Simulation summary

CdP2(100)/Ba2ZnO3(001) heterojunction | r2SCAN+rVV10 with HSE06 band edges | VBO (CdP2 − Ba2ZnO3) 2.01 eV | CBO (CdP2 − Ba2ZnO3) -0.338 eV
LaOF(100)/Cu2O(110) heterojunction | r2SCAN+rVV10 with HSE06 band edges | VBO (LaOF − Cu2O) -2.11 eV | CBO (LaOF − Cu2O) 2.33 eV
ZnGeO3(0001)/GeSb2Te4(0001) heterojunction | r2SCAN+rVV10 with HSE06 band edges | VBO (ZnGeO3 − GeSb2Te4) -2.25 eV | CBO (ZnGeO3 − GeSb2Te4) 1.99 eV
InSb(110)/CoSb3(110) heterojunction | r2SCAN+rVV10 with HSE06 band edges | VBO (InSb − CoSb3) -0.0600 eV | CBO (InSb − CoSb3) -0.765 eV
CaZn2P2(0001)/MgO(100) heterojunction | r2SCAN+rVV10 with HSE06 band edges | VBO (CaZn2P2 − MgO) 2.47 eV | CBO (CaZn2P2 − MgO) -2.73 eV
Pnnm CaCl2(100) on Cm B4C(010) | r2SCAN+rVV10 with HSE06 band edges | VBO (CaCl2 − B4C) -2.20 eV | CBO (CaCl2 − B4C) 1.06 eV
Cu2CdSiTe4(110)/trigonal SiO2(01-11) heterojunction | r2SCAN+rVV10 with HSE06 band edges | VBO (Cu2CdSiTe4 − SiO2) 5.32 eV
MgNb2O6(100)/XeF2(101) heterojunction | r2SCAN+rVV10 with HSE06 band edges | VBO (MgNb2O6 − XeF2) 2.10 eV | CBO (MgNb2O6 − XeF2) 3.40 eV